{"compound": "Mo (110), bare", "system": "Mo(CO)6 adsorbed on a full inhibitor layer of pyridine (bound by pyridine → C5H4N* + ½ H2; 4.6 per nm²), A = 1.54 nm² per cell", "method": "r2SCAN+rVV10", "closest O···H contact, O of the molecule to H of an inhibitor [angstrom]": 2.30, "z-position of the precursor Mo relative to the top heavy atom of the undisturbed layer [angstrom]": 3.1, "net QTAIM (Bader) charge of the adsorbed species [e]": -0.11}
{"compound": "amorphous Al2O3 with 7.2 OH per 100 Å² of surface", "system": "Mo(CO)6 adsorbed on a full inhibitor layer of hexanethiol (bound by HexSH + OH* → C6H13S* + H2O; 4.5 per nm²), A = 1.11 nm² per cell", "method": "r2SCAN+rVV10", "remark": "one patch of a glass that a learned potential made; the slab has a lower form", "closest O···H contact, O of the molecule to H of an inhibitor [angstrom]": 2.41, "z-position of the precursor Mo relative to the top heavy atom of the undisturbed layer [angstrom]": 0.8, "net QTAIM (Bader) charge of the adsorbed species [e]": -0.03}
{"compound": "amorphous SiO2 with 4.1 OH per nm²", "system": "W(CO)6 adsorbed on a full inhibitor layer of (dimethylamino)trimethylsilane (bound by SiMe3(NMe2) + H* → SiC3H9* + C2H7N; 2.8 per nm²), 1.45 nm² cell", "method": "r2SCAN+rVV10", "remark": "one patch of a glass that a learned potential made; the slab has a lower form", "closest O···H contact, O of the molecule to H of an inhibitor [angstrom]": 2.57, "z-position of the precursor W relative to the top heavy atom of the undisturbed layer [angstrom]": 1.8, "net QTAIM (Bader) charge of the adsorbed species [e]": -0.03}
{"compound": "TiN(111) surface with a full O monolayer at bulk-continuation N sites, one in three O present as O-H", "system": "MoO2Cl2 adsorbed on a full inhibitor layer of trimethoxy(propyl)silane (bound by Si(nPr)(OMe)3 + H* → SiC5H13O2* + CH4O; 1.8 per nm²), A = 1.62 nm² per cell", "method": "r2SCAN+rVV10", "remark": "the adsorbed precursor is ionized, so this holds only at about one per cell", "closest O···H contact, O of the molecule to H of an inhibitor [angstrom]": 2.26, "z-position of the precursor Mo relative to the top heavy atom of the undisturbed layer [angstrom]": -1.3, "net QTAIM (Bader) charge of the adsorbed species [e]": -0.50}